{"compound": "β-Cr2N", "space_group": "P-31m", "method": "DFT-r2SCAN", "density of electronic states g(E) within roughly 0.2 eV on either side of the Fermi level [states/eV per atom]": 1.015}
{"compound": "tetragonal Y2Pt2In", "space_group": "P4/mbm", "system": "+3% (001) biaxial strain, out-of-plane dimension fixed", "method": "DFT-r2SCAN", "remark": "doubtful", "density of electronic states g(E) within roughly 0.2 eV on either side of the Fermi level [states/eV per atom]": 0.482}
{"compound": "FePt2Cd", "space_group": "P4/mmm", "method": "DFT-PBEsol", "density of electronic states g(E) within roughly 0.2 eV on either side of the Fermi level [states/eV per atom]": 0.597, "mean carrier speed at the Fermi energy [10⁵ m/s]": 4.883, "spin polarisation near the Fermi level [%]": -48.55, "shear modulus (VRH average) [GPa]": 72.07, "Hill-averaged Young's modulus [GPa]": 192.2, "elastic tensor component C11 [GPa]": 305.4}
{"compound": "RhFe7", "space_group": "Fm-3m", "system": "on the lattice of RhNi7", "method": "DFT-HSE06", "density of electronic states g(E) within roughly 0.2 eV on either side of the Fermi level [states/eV per atom]": 0.386, "spin polarisation near the Fermi level [%]": -57.80, "largest single-site spin moment (m_max) [μB]": 3.175}